Simulation summary

According to rev-vdW-DF2, the reaction Rh(MeCp)(chd)* → Rh(MeCp)* + chd* on Rh(211) (chd: 1,3-cyclohexadiene) (remark: this method missed its lab check; DFT didn't follow the whole path) has a reaction barrier measured from the adsorbed reactant of 0.10 eV and an apparent activation barrier, referenced to the gas-phase reactant of -3.06 eV.
According to optB88-vdW//rev-vdW-DF2, the reaction SiHF2* → SiHF* + F* on Ir(211) (remark: the same calculation in rev-vdW-DF2 missed its lab check) has a reaction barrier measured from the adsorbed reactant of 1.01 eV.